Calculated properties

r2SCAN ΔSCF gives the nitrogen–oxygen complex (N$_{\mathrm{i}}$–O$_{\mathrm{i}}$) in 4H-SiC (P6$_3$mc, No. 186) (4H polytype, charge -1, on the C site with 4 Si at 1.88 to 1.90 Å, atom: O with 1 C at 1.44 Å and 3 Si at 1.84 to 2.00 Å, part of the defect) (remark: such values missed their lab check) an O 1s core-level shift with respect to O_C in the +2 charge state of -3.39 eV, an initial-state contribution to the O 1s core-level shift relative to substitutional O on the C site in charge state +2 of -3.99 eV and a final-state contribution to the O 1s core-level shift relative to O on the C site in charge state +2 of 0.60 eV.
r2SCAN+rVV10//rev-vdW-DF2 gives the overall reaction RuO$_4$(g) + 8 N$_2$H$_4$(g) → Ru(s) + 8 NHNH(g) + 4 H$_2$(g) + 4 H$_2$O(g) (remark: this method missed its lab check, putting depositions too far uphill) a reaction energy (electronic) of 5.05 eV, a reaction Gibbs energy at 200 °C with all gaseous species at partial pressures of 1 bar of -1.17 eV, a reaction Gibbs energy at 300 °C with all gaseous species at partial pressures of 1 bar of -2.15 eV and a reaction Gibbs energy at 400 °C with all gaseous species at partial pressures of 1 bar of -3.14 eV.
PBEsol + dilute-defect thermodynamics gives an aluminum-on-palladium antisite defect in PdAl (P2$_1$3, No. 198) (remark: not checked against measurements) an apparent activation energy of defect formation at 300 °C in the perfectly stoichiometric compound of 1.59 eV, an apparent defect formation energy at 300 °C, 0.2 at.% excess Al of 0.00 eV and an apparent defect formation energy at 300 °C, 0.2 at.% excess Pd of 3.18 eV.
PBE0-D3(BJ)//ωB97X-D3(BJ) gives the gas-phase dissociative electron attachment e⁻ + ScCl3(OMe2) → ScCl3⁻ + Me2O (remark: not checked against measurements) a thermochemical threshold E$_{th}$(0 K) of -0.41 eV.
r2SCAN on HSE06 geometries gives a vacancy of O next to a vacancy of Sr in tetragonal SrTiO3 (I4/mcm) (charge +1, spin 1/2, on the O site with 4 Sr and 2 Ti at a mean 2.49 Å, about C1 symmetry, nucleus: Sr with 12 O at 2.64 to 2.96 Å, 2.94 Å from the atom with the most spin) (remark: this charge is never the stable one; some of the distortion may be the host's own; the isotropic part lacks core polarization) a ⁸⁷Sr Fermi contact constant a of 2.63 MHz and a ⁸⁷Sr anisotropic hyperfine coupling b (A∥ = a + 2b) of 0.14 MHz.
binary-encounter-Bethe (BEB) theory on Hartree-Fock orbitals with an ωB97M-V threshold gives gaseous GeH2(OMe2) (name: (dimethyl ether)dihydridogermanium) (remark: not checked against measurements) a maximum total electron-impact ionization cross section of 11.8 Å² and an E(σ$_{max}$) for electron-impact ionization of 67 eV.
DFT-LDA gives Al-doped polar orthorhombic (Pca2_1) Hf$_{0.5}$Zr$_{0.5}$O$_2$ with Al on 6.25% of cation sites, compensating vacancies on 1.56% and uncompensated vacancies on 1.56% of the O sites (stress-free, one quasi-random Hf15Zr15Al2O62 cell) (remark: not checked against measurements) a polycrystalline bulk modulus in the Hill approximation of 220 GPa and a shear modulus (Voigt–Reuss–Hill average) of 99 GPa.
ωB97M-V/C-PCM//B3LYP-D4 predicts that the aqueous cleavage of the B-O bond of B(OH)2-OPO(OH)2 (a cluster model of borophosphosilicate glass) by HF2⁻ (3 further explicit waters, etchant at 1 mol/L, associative path) (remark: this method missed its lab check; the change with temperature is unreliable) has a log10 of the per-bond transition state theory rate in s⁻¹ at 80 °C in 1 M etchant of 7.4.